When TiPTe (Immm) (on the lattice of TiPSe) is calculated with HSE, the DOS within ~0.2 eV of E_F is 0.074 states/eV per atom.